HfTi6Mn2 (space group C2/m) was studied in r2SCAN, where its Re(ε) at 633 nm equals 9.0 and its imaginary part of the dielectric function at 633 nm equals 28. Within r2SCAN, LaPd2Zn3 (space group P6/mmm, No. 191) is found to have a Re(ε) at 633 nm of -8.6 and an imaginary part of the dielectric function at 633 nm of 7.8. Within r2SCAN, V2Mo (space group C2/m) is found to have a Re(ε) at 633 nm of -1.4 and an imaginary part of the dielectric function at 633 nm of 29. Within r2SCAN, Y3Ni4Zn2 (space group C2/m, No. 12) is found to have a Re(ε) at 633 nm of -3.0 and an imaginary part of the dielectric function at 633 nm of 18. Sc3RuRh2Si3 (space group Amm2, No. 38) was studied in r2SCAN, where its Re(ε) at 633 nm equals 3.6 and its imaginary part of the dielectric function at 633 nm equals 14. HgGaSbTe (space group R3m) was studied in r2SCAN+rVV10, where its Re(ε) at 633 nm equals 11 and its imaginary part of the dielectric function at 633 nm equals 14. Within r2SCAN, Sc2Ti3Si4 (space group P21/c, No. 14) is found to have a Re(ε) at 633 nm of 3.8 and an imaginary part of the dielectric function at 633 nm of 17. Ba2Pd6GaGe (space group C2/m, No. 12) was studied in r2SCAN, where its Re(ε) at 633 nm equals 3.4 and its imaginary part of the dielectric function at 633 nm equals 17. LaY3Al2 (space group Pmc21, No. 26) was studied in r2SCAN, where its Re(ε) at 633 nm equals -3.2 and its imaginary part of the dielectric function at 633 nm equals 18. inverse Heusler Fe2CoGe was studied in r2SCAN, where its Re(ε) at 633 nm equals -4.7 and its imaginary part of the dielectric function at 633 nm equals 25. Sc2FeCuC (space group P4/mmm, No. 123) was studied in r2SCAN, where its Re(ε) at 633 nm equals 3.9 and its imaginary part of the dielectric function at 633 nm equals 13. La2RhZn2 (space group C2/m, No. 12) was studied in r2SCAN, where its Re(ε) at 633 nm equals -6.5 and its imaginary part of the dielectric function at 633 nm equals 15. Ca3Mg2Pt3 (space group P63/mcm, No. 193) was studied in r2SCAN, where its Re(ε) at 633 nm equals -8.1 and its imaginary part of the dielectric function at 633 nm equals 13. Within r2SCAN, Sc2Cu3Ga4 (space group Cmce, No. 64) is found to have a Re(ε) at 633 nm of -8.0 and an imaginary part of the dielectric function at 633 nm of 16. Cu3Au8In2 (space group Cmmm, No. 65) was studied in r2SCAN, where its Re(ε) at 633 nm equals -16 and its imaginary part of the dielectric function at 633 nm equals 8.6. Within r2SCAN, MgNiRuIn (space group F-43m, No. 216) is found to have a Re(ε) at 633 nm of -4.5 and an imaginary part of the dielectric function at 633 nm of 16. Within r2SCAN, CuAsF6 (space group Fm-3m, No. 225) is found to have a Re(ε) at 633 nm of 0.47 and an imaginary part of the dielectric function at 633 nm of 4.4. HfPdAgAl (space group F-43m, No. 216) was studied in r2SCAN, where its Re(ε) at 633 nm equals -3.6 and its imaginary part of the dielectric function at 633 nm equals 13. Within r2SCAN, MnAlGe (space group Cm, No. 8) is found to have a Re(ε) at 633 nm of 6.3 and an imaginary part of the dielectric function at 633 nm of 25. Within r2SCAN, BaMg9Zn2 (space group I41/amd, No. 141) is found to have a Re(ε) at 633 nm of -22 and an imaginary part of the dielectric function at 633 nm of 22. Pd2HfGa (space group P63/mmc, No. 194) was studied in r2SCAN, where its Re(ε) at 633 nm equals 3.3 and its imaginary part of the dielectric function at 633 nm equals 6.2. Zr5FePt2 (space group Pbam, No. 55) was studied in r2SCAN, where its Re(ε) at 633 nm equals 1.7 and its imaginary part of the dielectric function at 633 nm equals 22. SrAu2Ga2Sn (space group P-3m1) was studied in r2SCAN, where its Re(ε) at 633 nm equals -16 and its imaginary part of the dielectric function at 633 nm equals 20. Within r2SCAN, PdPt5Zn2 (space group Pbam) is found to have a Re(ε) at 633 nm of -8.0 and an imaginary part of the dielectric function at 633 nm of 25.